{"formula": "MgTa2Mn", "sg": "P4/nmm", "xc": "r2SCAN", "density [g/cm³]": 10.61, "energy above competing phases [meV/atom]": 32, "cohesive energy [eV/atom]": 5.25, "states at Fermi level [per eV per atom]": 0.40}
{"formula": "monoclinic Zr₂SiSe₆", "sg": "Pm, monoclinic", "xc": "r2SCAN+rVV10", "volume [Å³ per atom]": 26.3}
{"formula": "monoclinic SrBiNbO₅", "sg": "P2₁/c, monoclinic", "xc": "r2SCAN", "density [g/cm³]": 6.84, "energy above competing phases [meV/atom]": 10, "cohesive energy [eV/atom]": 5.68}
{"formula": "FeNb2O7", "sg": "P-1", "xc": "r2SCAN+U+rVV10", "calculated least direct gap [eV]": 1.42}
{"formula": "orthorhombic AlW₃Mo₂O₁₂", "sg": "Cmmm, orthorhombic", "xc": "r2SCAN+U, by a search for non-collinear orders", "net moment with spins free to turn [μB per formula unit]": 0.00}
{"formula": "TlGeSe3", "sg": "Cc", "xc": "r2SCAN", "density [g/cm³]": 5.39, "energy above competing phases [meV/atom]": 45, "cohesive energy [eV/atom]": 3.05}
{"formula": "orthorhombic AlGe₄", "sg": "Cmmm, orthorhombic", "xc": "r2SCAN", "energy of formation [eV per atom]": 0.04}
{"formula": "rhombohedral YMgAuO₃", "sg": "R-3m, rhombohedral", "xc": "r2SCAN", "volume [Å³ per atom]": 14.8}
{"formula": "monoclinic PbBeF₆", "sg": "P2₁/m, monoclinic", "xc": "r2SCAN", "density [g/cm³]": 5.04, "energy above competing phases [meV/atom]": 30, "cohesive energy [eV/atom]": 4.06}
{"formula": "monoclinic K₃BSe₃", "sg": "P2₁/m, monoclinic", "xc": "r2SCAN+rVV10", "shear modulus [GPa]": 7, "Young's modulus [GPa]": 18}
{"formula": "monoclinic BaZnTi₂N₄", "sg": "Pc, monoclinic", "xc": "r2SCAN", "calculated least direct gap [eV]": 2.07}
{"formula": "orthorhombic Ti₂P", "sg": "Pnnm, orthorhombic", "case": "(230) facet", "xc": "r2SCAN", "work function [eV]": 3.46}
{"formula": "hexagonal CaLa₃Mg₅", "sg": "P-6m2, hexagonal", "xc": "r2SCAN", "net moment [μB per atom]": 0.00}
{"formula": "BaTe", "sg": "Cmcm", "experiment": "BaTe (Fm-3m): formation enthalpy -269.6 kJ/mol, or -1.397 eV/atom", "xc": "r2SCAN", "energy of formation [eV per atom]": -2.00}
{"formula": "orthorhombic Mo₃B", "sg": "Cmcm, orthorhombic", "xc": "r2SCAN", "density [g/cm³]": 9.43, "energy above competing phases [meV/atom]": 79, "cohesive energy [eV/atom]": 5.95, "states at Fermi level [per eV per atom]": 0.63}
{"formula": "Y2MgSnO6", "sg": "P21/c", "case": "no spin", "xc": "r2SCAN+U+rVV10", "volume [Å³ per atom]": 11.8}